## Ir(111) surface with a 1/4 ML (2×2) oxygen overlayer in fcc hollow sites, surface Ir atom (bonded to 9 Ir, and to C of the adsorbate; 1.1 Å below the adsorbate-free surface's top heavy atom; one of 2 alike) beside intact adsorbed MgCp2, at a coverage of 0.98/nm²
r²SCAN on r²SCAN+rVV10 geometries results
remark: partly dissociated, with a bond stretched by over 18%
Bader charge on Ir in the ground state: 0.01 e
q_Bader(Ir) with the core hole (hole charge included): -0.14 e